Computed values

When copper cadmium indium sulfide (CuCd2InS4) (I-42m) is calculated with HSE06, the volume is 23.5 Å^3/atom.